Calculated properties

- TaMoS4 in Pmma, two-dimensional (2D) nanosheet, 3 layers: HSE06+D3(BJ) theoretical VBM–CBM gap 0.00 eV
- GaAlSSe2 in Cc, (010) face, 5.7 Å film: HSE12s+SOC theoretical VBM–CBM gap 2.64 eV
- Rh2Ni in P-3m1, (10-10) face, 4.6 Å film: PBEsol+DMFT theoretical VBM–CBM gap 0.00 eV
- Cs2SnPbBr6 in P4/m: DD-r2SCANH theoretical VBM–CBM gap 2.28 eV